Calculated properties

* Al(111) with 0.9×10¹⁴ cm⁻² H adsorbed on the terrace, etch step *AlH2 + *H → AlH3(g) (the Al is an adatom, and takes H from the terrace), 1.10 nm² cell: r2SCAN+rVV10 (remark: the saddle may be that of another motion) Al-H distance at the transition state (a bond that the reaction forms) 2.83 Å, Al-H distance at the transition state (a bond that the reaction breaks, shortest of 3) 1.63 Å, Al-H distance at the transition state (a bond that the reaction breaks, longest of 3) 3.34 Å, lower bound on the transition state's imaginary frequency 85 cm-1